Calculations on a neutral vacancy on the Zn sublattice in CaSiZn in P6_3/mmc, #194 (54-atom host supercell, chemical potentials taken from the elemental phases) with r²SCAN yield a defect formation energy of 1.51 eV. With optB88-vdW, we obtain for Al5As8Bi2GaIn4 in C2, #5 (remark: doubtful: it includes the strain energy of another functional's geometry) a formation energy per atom of -0.27 eV/atom. Calculations on a neutral vacancy on the Y sublattice (site 1 of 2) in In3N8Sc2Y3 in C2/m, #12 (calculated in a cell of 32 atoms) with DD-PBE0 (remark: doubtful: the moment doesn't fit the electron count, so bands are partly filled on this k-mesh) yield a calculated largest E_g near the Fermi energy of 1.605 eV, a calculated HOMO-LUMO energy gap ΔE_HL of 0.000 eV, a net spin magnetization integrated over the cell of 2 Bohr magnetons and a largest local magnetic moment (spin contribution) of 0.495 Bohr magnetons. With MACE-MPA-0+D3(BJ) (machine-learned potential), we obtain for Al2In3P5 in C2, #5 a lowest optical-branch frequency at the BZ center (negative for an imaginary mode) of 79.48 1/cm. Calculations on Mo substituting for V in VW2GeSi5 in I4mm (1 in 4) with PET-OMat-S (machine-learned potential) yield an energy of substitution of -0.17 eV. Calculations on a neutral P-on-As antisite (site 4 of 4) in In7PAs4Sb2 in P1 (28-atom cell, from the pure elements) with r2SCAN+D4+SOC (remark: doubtful: it includes the strain energy of another functional's geometry) yield a defect formation energy of 0.12 eV. With r²SCAN, we obtain for In2Ni9Sn in P4/mmm, #123 (remark: doubtful: two programs disagree under PBEsol) a N(E) within ~0.4 eV of E_F of 0.714 states/eV per atom. Calculations on an In-on-Al substitution (site 1 of 2) in AlGa2P3 in P3m1, #156 (1/8 substitution) with GGA-PBEsol yield a lattice constant a of 3.863 Å, a c-axis length of 18.92 Å, a mean dopant-site bond length (CN = 4) of 2.494 Å and a relative variation of the volume per atom of 0.850 %. With r2SCANh, we obtain for Sn substituting for N in AgNCO in P21/m (1 in 8) (remark: doubtful) a calculated largest E_g near the Fermi energy of 1.239 eV. With r2SCAN+D3(BJ), we obtain for Se substituting for Br in HfCl2Br2 in P2/c (1 in 12) an energy of substitution of 2.50 eV. Calculations on a neutral vacancy on the Se sublattice in Se4SiY5 in I4/m, #87 (30-atom host supercell, chemical potentials taken from the elemental phases) with PET-OMAD-S (machine-learned potential) yield a defect formation energy of 4.19 eV. Measurements on Ag (Fm-3m) find a work function of 4.3 eV (approximate). Calculations on a silver(3 1 1) slab in Fm-3m, #225 (film thickness 12.2 Å) with TM yield a WF of 4.21 eV.